amorphous InGaZnO4, O atom (of a hydroxyl; neighbours Ga at 1.96 Å (which has 4 O), Zn at 2.03 Å (4 O), In at 2.48 Å (5 O); H at 0.983 Å; 0.98 Å from the defect) at interstitial H (charge -1; as a hydroxyl; nearest metals Zn at 2.3 Å, Ga at 2.4 Å, Zn at 2.6 Å, Ga at 2.7 Å and Zn at 2.7 Å)
functional: r²SCAN
remark: not checked against measurements; a learned potential made the glass; the structure isn't a minimum in HSE06; it may ionize in a larger cell; metals trap two of the electrons, and in HSE06 such forms are almost never as stable as charge +1; includes a lasting rearrangement of the glass; without the cell's charged background, about 0.2 eV higher per unit of positive charge; with the core hole its sign may differ
initial-state oxygen 1s core-electron binding energy minus its mean value in the film without defects: 1.11 eV
initial-state contribution to the O 1s binding energy shift, referenced to the same atom with no defect present: 1.20 eV